Simulation summary

* Mg2Pd3Sc (No. 123): r2SCAN+SOC density of states within about 0.2 eV of the Fermi energy 0.446 states/eV per atom
* O2P3S3 (No. 139): rVV10 average volume per atom 15 Å³ per atom
* Mo2V3 (No. 69): PET-OMAD-S (machine-learned potential) ω_max(Γ) of the simulation cell 278.6 cm^-1
* wurtzite CdO: DFT-r2SCAN lattice parameter a 3.652 Å, length of lattice vector c 5.627 Å, density 6.562 g/cc, nearest-neighbor distance averaged over all atoms 2.190 Å [expt.: CdO (Fm-3m): density 8.15 g/cm³ (293 K, crystalline)]
* Au2MgTi (No. 194): DFT-PBEsol density of states within about 0.2 eV of the Fermi energy 0.568 states/eV per atom, isotropic shear modulus μ (Hill approximation) 44.04 GPa, modulus of elasticity (Hill average) 118.3 GPa, C11 203.5 GPa, C12 76.87 GPa, C13 73.72 GPa
* C54 Ge2Ti (No. 70), (100) plane strained biaxially by +2%: DFT-HSE06 lowest ω_opt(Γ) (< 0 if imaginary) 96.64 cm^-1
* As4BeCdSn2 (No. 82): DFT-r2SCAN Debye temperature from elastic constants 283.5 K
* CaHPZn (No. 166): DFT-r2SCAN hole eff. mass (directional harmonic avg.) 0.322 m0
* S2SnTe2Zr (No. 156), +0.75% uniaxial strain parallel to [11-20]: HISS calculated band gap 0.0 eV
* Ti2AlRh (P4/mmm): MACE-MPA-0 (machine-learned potential) (remark: doubtful: it relaxed to a cell whose proportions differ from the given one's by over 8%) average volume per atom 15 Å³ per atom
* Cl4CuIn (No. 82): DFT-PBEsol bulk elastic modulus 5 GPa
* Ag2SnZn (No. 119): SOGGA11 E_form 0.0 eV per atom
* As2PbZn (No. 122), with the lattice vectors of ZnGeAs2: DFT-r2SCAN (remark: doubtful: the gap is so narrow that the bands may be crossed or inverted) calculated lowest direct band-gap energy E_dir 0.018 eV
* Ag2CsKO4 (No. 5), (001) plane strained biaxially by -1%: DFT-PBEsol elastic strain energy 0.547 meV atom⁻¹, ⟨σ_∥⟩ (tension positive) -0.397 GPa
* CuNb2 (No. 129): PET-OMAD-S (machine-learned potential) average volume per atom 16 Å³ per atom
* CaMgPH (R-3m): DFT-HSE06 calculated lowest direct band-gap energy E_dir 3.141 eV